Calculated properties

r2SCAN predicts that Ca2 Mg1 Sn9 (P4/mmm, No. 123) has a V<sub>zz</sub>(Ca) of 0.21 ×10²¹ V/m², an electric field gradient asymmetry η at the calcium nucleus of 0.00, an abs(C<sub>Q</sub>) for Ca of 0.212 MHz, a Ca NQR frequency ν<sub>NQR</sub> (highest line) of 0.045 MHz, a V<sub>zz</sub>(Mg) of -0.07 ×10²¹ V/m² and an electric field gradient asymmetry η at the magnesium nucleus of 0.00. r2SCAN predicts that Zr5Si2Sb2 (Cmce) has a V<sub>zz</sub>(Si) of 2.39 ×10²¹ V/m², an electric field gradient asymmetry η at the silicon nucleus of 0.10, a V<sub>zz</sub>(Sb) of 7.27 ×10²¹ V/m², an electric field gradient asymmetry η at the antimony nucleus of 0.54, an abs(C<sub>Q</sub>) for Sb of 95.5 MHz and a Sb NQR frequency ν<sub>NQR</sub> (highest line) of 27.3 MHz.